DFT results

Crystal; Symmetry; Method; Result
BrHgI; Pmmn, No. 59; rev-vdW-DF2; cell volume per atom 36.8 Å³/atom
GeS; Pca21; r2SCAN+D4; energy cost of exfoliation per unit area (ΔE_exf) 25.1 meV/Å²
Ir2LaSn2; P4/nmm, No. 129; PBE; magnetic moment per atom 0.00 μB/atom
LaCuAsP; P4/nmm; PBEsol; cell volume per atom 19.1 Å³/atom
Bi9K7O24; Pm, No. 6; r2SCAN; E_form -1.26 eV/atom
InNi2Sc2; P4/mbm, No. 127; r2SCAN; "crystal density 6.34 g/cm³; E_compound − E_competing phases 14 meV per atom; crystal binding energy relative to isolated atoms 4.48 eV/atom; total density of states (TDOS) at E_F 0.52 per eV per atom"
SnSe, doped with 10^19.08 cm⁻³ Na, grown at 570 °C with anion share 1; -; HSE (33% exact exchange) defect energies in mass action; "log10 of the hole concentration in cm⁻³ 19.43; supersaturation in energy terms -0.199 eV"
Cl2F2HgK2; I4/mmm, No. 139; r2SCAN; "electron density-of-states effective mass 0.61 mₑ; electron effective mass in the lightest direction 0.53 mₑ; electron effective mass in the heaviest direction 0.67 mₑ; energy separation to the next conduction band at the CBM 3.98 eV; hole density-of-states effective mass 10.40 mₑ; smallest principal effective mass of holes 1.78 mₑ"
B4Ir4Sn; P4_2/n, No. 86; r2SCAN; E_form -0.13 eV/atom
AlLiS2; P1, No. 1; r2SCAN; E_form -1.45 eV/atom
GaP (2 µm, 1e15 cm⁻³ doping); -; PBEsol; energy relative to the constituent binaries 0.0 meV per atom
Si: the Si(001) surface with 1 C and 2 O added, structure 7afa3c; -; PBEsol; net change in energy since the start -1.75 eV
As2MoS4Ta; P2/m, No. 10; r2SCAN; "crystal density 5.51 g/cm³; E_compound − E_competing phases 38 meV per atom; crystal binding energy relative to isolated atoms 4.67 eV/atom; total density of states (TDOS) at E_F 0.27 per eV per atom"
GdIS; Pmmn, No. 59; r2SCAN+D4; "largest site-resolved magnetic moment 6.97 μB; μ_0M_s 0.00 T; ferromagnetic stabilization energy relative to the lowest competing magnetic order -3 meV per magnetic atom"
AlSe4Tl3; I-42m, No. 121; r2SCAN+rVV10; E_form -0.62 eV/atom
La6Mg22Al; Fm-3m; r2SCAN; cell volume per atom 26.4 Å³/atom